| formula | space group | system | method | ionisation energy [eV] |
|---|---|---|---|---|
| cadmium zinc telluride Cd2ZnTe3 | #9 | (010)-oriented surface | r2SCAN+rVV10 | 5.50 |
| sodium lanthanum arsenide Na3LaAs2 | #164 | (0001)-oriented surface | DFT-r2SCAN | 2.50 |